crystal & space group & method & total magnetic moment per atom [μB/atom] \\
\hline
OPbRa₃ & Pm-3m & r2SCAN+rVV10 & 0.00 \\
matlockite-type ClLaO & - & r2SCAN+rVV10 & 0.00 \\
I₂MgO₆ & P3 & r2SCAN+rVV10 & 0.00 \\
In4TeSe5 & P1 & r2SCAN+rVV10 & 0.00 \\
GaISe & R3m & HSE06+D3 & 0.00 \\
O₂RbRh & R-3m & r2SCAN & 0.00 \\
FeIr₂Nb & P4/mmm & r2SCAN & 0.00 \\
GePd & P2₁3 & r2SCAN & 0.00 \\
La₂PbS₄ & I-42d & r2SCAN+rVV10 & 0.00 \\
ClPb₂Se₂Tl & I4/mmm & r2SCAN & 0.00 \\
C₄N₄PbRu & P2₁ & r2SCAN+rVV10 & 0.00 \\
ReTc & Pmma & r2SCAN & 0.00 \\